Simulation summary

| Compound | Symmetry | Case | Functional | Remark | Result |
|---|---|---|---|---|---|
| HfZn₃Ga₃ | R-3m, no. 166 | - | hybrid DFT (HSE06) | - | density of states N(E) averaged over approximately EF ± 0.4 eV 0.219 states/eV per atom |
| TiMo₂Si₃Ge₃ | C2, no. 5 | - | DFT (LDA) | doubtful: it includes the strain energy of another functional's geometry | ΔH_mix relative to TiMo₂Ge₆ (C222) and TiMo₂Si₆ (C222) 24.80 meV per atom |
| CaHf₂Ir₂ | I4/mmm, no. 139 | (100) surface plane, 6.6 Å film | vdW-DF-cx | - | E_vac − EF 3.25 eV |
| Hf₂Ti₂Ni₄SiGe₃ | Cm, no. 8 | - | SevenNet-l3i5 (machine-learned potential) | - | bulk elastic modulus 150 GPa |
| Cu2In2Sb | C2/m | Li substituting for Cu, 1 in 12 | DFT (LDA) | - | density of states N(E) averaged over approximately EF ± 0.4 eV 0.352 states/eV per atom |
| HfPdNiAl | P63mc | (11-20) surface, 10.4 Å film | DFT (PBEsol) | - | surface energy γ 2.11 J/m^2 |
| Mg₅Rh₆Te | Cmmm, no. 65 | - | PET-OMat-S (machine-learned potential) | - | lowest zone-center optical phonon frequency (negative if imaginary) 94.48 cm⁻¹ |
| MgPtAu₆ | C2/m, no. 12 | Au_Pt⁰, 32-atom cell, from the pure elements | AM05 | doubtful: it includes the strain energy of another functional's geometry | defect formation enthalpy ΔHf 0.01 eV |
| Y₃Rh₉Sn₃Si₂ | P-62m, no. 189 | Lu_Y, 1 in 6 | DFT (r2SCAN) | - | a-axis length 9.738 Å; c lattice constant 3.485 Å; mean distance between the dopant and its 17 nearest neighbours 3.159 Å; lattice volume change on a per-atom basis -0.376 % |
| BeZnS₂ | Pmc2₁, no. 26 | (010) surface plane, 12.5 Å film | PET-OMAD-S (machine-learned potential) | - | surface energy γ 0.57 J/m^2 |
| KCuC2 | P42/mmc | - | DFT (PBEsol) | - | calculated widest gap in the density of states around EF 1.780 eV; calculated electronic gap between occupied and empty levels 1.780 eV |
| Sr₂YCu₃O₆ | P4/mmm, no. 123 | (101) surface plane, 7.1 Å film | DFT (r2SCAN) | - | mean nearest-neighbour (NN) spacing 1.992 Å; vertical distance between the film's topmost and bottommost nuclei 5.894 Å; minimum interatomic distance 1.771 Å |
| Mg₃Y₃Ir₂Au | P-62m, no. 189 | (10-10) surface plane, 12.7 Å film | hybrid DFT (HSE06) | doubtful: it includes the strain energy of another functional's geometry | surface energy γ 1.19 J/m^2 |
| VHfTaO₆ | P4₂nm, no. 102 | - | hybrid DFT (HSE06) | - | calculated Eg 2.91 eV |
| V5Mo7 | C2/m | (100) surface, 6.5 Å film | r2SCAN+SOC | - | density of states N(E) averaged over approximately EF ± 0.2 eV 1.080 states/eV per atom |
| SiSn | P4322 | (001) surface, 4.5 Å film, hydrogen-capped | hybrid DFT (HSE06) | - | distance between the slab's top and bottom atomic planes, not counting H 3.062 Å; d_min (non-H atoms only) 2.333 Å |
| Cu₂InAlS₂Se₂ | P1, no. 1 | - | DFT (r2SCAN) | - | a-axis length 5.549 Å; unit cell dimension b 5.552 Å; c lattice constant 6.768 Å |
| LiMnIrO₆ | P312, no. 149 | - | hybrid DFT (HSE06) | doubtful: the run may have ended in a false, metastable or unconverged electronic or spin state | magnetization M 0.33 μ_B/atom |
| Ag₂ZnF₅ | Cmcm, no. 63 | - | DFT (PBEsol) | without LO-TO splitting | highest phonon wavenumber at q = 0 (without LO–TO splitting) 449 cm⁻¹ |
| MnPdTe₂ | R3m, no. 160 | atomically thin sheet, 2 layers | hybrid DFT (HSE06) | - | magnetization M 0.99 μ_B/atom |
| Sr₄Zn₂As₂BiSb | Cm, no. 8 | - | DFT (PBEsol) | - | average distance d_avg from Bi to the 2 nearest atoms 2.690 Å; average distance d_avg from Sb to the 2 nearest atoms 2.637 Å |
| CuTi2O5 | C2/c | neutral O vacancy (2-fold site), 32-atom cell, from the pure elements | DFT (PBEsol) | - | defect formation enthalpy ΔHf 3.33 eV |
| bcc Nb | - | Zn_Nb, 1 in 32 | DFT (r2SCAN) | - | a-axis length 3.297 Å; mean distance between the dopant and its 8 nearest neighbours 2.843 Å; lattice volume change on a per-atom basis -0.703 % |
| ScFeAl₂ | P4/mmm, no. 123 | (110) surface plane, 4.1 Å film | hybrid DFT (HSE06) | - | magnetization M 0.66 μ_B/atom |